Simulation summary

According to PBEsol+U, CuBTeSe (No. 9) (remark: without LO-TO splitting) has a highest Γ-point phonon frequency of 565 1/cm.
According to r²SCAN, Ba$_6$S$_5$Te (No. 12) (+2.25% shear strain between [001] and [010]) (remark: without LO-TO splitting) has a highest Γ-point phonon frequency of 218 1/cm.
At the PET-OMat-S (machine-learned potential) level, Pb$_2$MnTeO$_6$ (No. 225) (remark: not the ground state; without LO-TO splitting) shows a highest Γ-point phonon frequency of 674 1/cm.
At the HSE06+D3(BJ) level, PtNO2F6 (Cmmm) (at 1.5 GPa) (remark: without LO-TO splitting) shows a highest Γ-point phonon frequency of 2524 1/cm.
At the GGA-PBEsol level, intermetallic Ir$_3$In$_2$Al (No. 123) (+3.6% biaxial strain in the (001) plane, other dimensions held) (remark: without LO-TO splitting) shows a highest Γ-point phonon frequency of 319 1/cm.
At the HSE level, intermetallic HfTaCoNi (No. 38) (remark: without LO-TO splitting) shows a highest Γ-point phonon frequency of 249 1/cm.
At the HSE12s+SOC level, intermetallic CuLi (No. 221) (remark: without LO-TO splitting) shows a highest Γ-point phonon frequency of 349 1/cm.
At the r²SCAN level, intermetallic ScGa$_2$ (No. 63) (remark: without LO-TO splitting) shows a highest Γ-point phonon frequency of 275 1/cm.
According to r²SCAN, Ti3Pd5 (P4/mmm) (+1.6% biaxial strain in the (110) plane, other dimensions held) (remark: without LO-TO splitting) has a highest Γ-point phonon frequency of 247 1/cm.
At the HSE level, LaNbGe (P4/nmm) (remark: without LO-TO splitting) shows a highest Γ-point phonon frequency of 246 1/cm.
At the GGA-PBEsol level, ordered Cd$_{0.4}$Zn$_{0.6}$S$_{0.4}$Se$_{0.6}$ (No. 44) (-1.5% uniaxial strain along [010]) (remark: without LO-TO splitting) shows a highest Γ-point phonon frequency of 301 1/cm.
At the GGA-PBEsol level, ordered In$_{0.25}$Al$_{0.75}$As (No. 215) (remark: without LO-TO splitting) shows a highest Γ-point phonon frequency of 360 1/cm.
According to r²SCAN, InAl4BAs6 (P3m1) (remark: without LO-TO splitting) has a highest Γ-point phonon frequency of 616 1/cm.
At the GGA-PBEsol level, In$_4$NP$_2$As (No. 160) (at 6 GPa) (remark: without LO-TO splitting) shows a highest Γ-point phonon frequency of 520 1/cm.
According to PET-OMat-S (machine-learned potential), intermetallic Ag$_2$Pt$_3$Zn (No. 123) (remark: without LO-TO splitting) has a highest Γ-point phonon frequency of 207 1/cm.
At the GGA-PBEsol level, In$_2$NAs (No. 160) (remark: without LO-TO splitting) shows a highest Γ-point phonon frequency of 475 1/cm.